DD-r2SCAN gives Hf on Al's site next to a vacancy of Al in θ-Al2O3 [C2/m] (in its lowest form at each charge) (remark: the supercell may bias an open shell's anisotropy; not checked against measurements) a slope of the formation energy with tensile biaxial strain in the (001) plane (charge -1, Fermi level at the valence band top) of 4 meV/% and a slope of the formation energy with tensile strain under uniaxial stress along [100] (charge -1, Fermi level at the valence band top) of -90 meV/%.